According to DD-PBE0 on HSE06 geometries, a S atom occupying an O lattice site neighboring a Ge atom occupying a Si lattice site in α-quartz SiO$_{2}$ (P3$_{2}$21) (charge -1, spin 1/2, about C1 symmetry, nucleus: S with 1 Si at 2.03 Å and 1 Ge at 2.39 Å, part of the defect, 2.39 Å from the atom with the most spin) (remark: a lower, rearranged state exists) has a ³³S nuclear quadrupole coupling constant of 20.4 MHz and an atomic spin population (Voronoi partitioning) of 0.307 electrons.
According to r2SCAN molecular dynamics, the recoil ejection of Hf from the surface of reconstructed bare monoclinic HfO$_{2}$(001) with O then replaced by S at 8.5 per nm² (kick along the outward normal to the Hf atom, which has 2 Hf-O and 4 Hf-S bonds to the surface and lies 1.38 Å below the highest atom, 1.06 nm² cell at 0 K, one trajectory after a recoil of 14.1 eV, the departing fragment being the kicked atoms with any ligands that hung on them, less any that have broken away) (remark: may be off, as the trajectory didn't conserve energy well) has a force opposing the fragment's departure at 123.25 fs of 4.12 eV/Å, a force opposing the fragment's departure at 153.25 fs of 5.49 eV/Å, a force opposing the fragment's departure at 204.25 fs of 4.08 eV/Å and a force opposing the fragment's departure at 303.25 fs of 0.55 eV/Å.